According to r²SCAN, the (100) surface of Pr2Si2O7 (space group P21/c) (remark: 4f levels left out) has an ionization energy of 5.3 eV.

According to isotropic Eliashberg theory in r²SCAN, MgN$_{2}$ (space group R$\bar{3}$m) (spin-orbit: if heavy) has a T$_{c}$ from the isotropic Eliashberg equations using r2SCAN with any SOC correction applied of 3.1 K.

According to r²SCAN+rVV10, Cu2InGaO4 (space group P-3m1) has a ΔH$_{f}$ of -1.4 eV atom⁻¹.

According to Meep, on r²SCAN, MnNi$_{4}$Be$_{3}$ (space group P4/mmm) has a dense L/S contrast of the mask of 94.1 % and a mask ΔBF between two pitches of 10.1 nm.

At the r²SCAN level, AlSnF$_{5}$ (space group P2$_{1}$/c) shows a ΔH$_{f}$ of -3.2 eV atom⁻¹.

At the derived from AMSET without the carriers' screening of phonons (r²SCAN's bands fitted to HSE06's, with spin-orbit coupling), and from the phonons' Boltzmann equation (r²SCAN+rVV10) level, Bi2AsS2 (space group C2/m) shows a peak p-type ZT at 900 K with the lattice thermal conductivity scaled from 300 K of 0.29.

At the r²SCAN level, V2CrGa (space group F-43m) shows a maximum on-site magnetic moment of 2.71 Bohr magnetons, a J$_{s}$ of 0.21 T and a magnitude of the spin polarization at the Fermi level of 99 %.

According to r²SCAN, K$_{2}$NbSbO$_{6}$(100) surface (space group Fm$\bar{3}$m) has an ionization energy of 4.8 eV.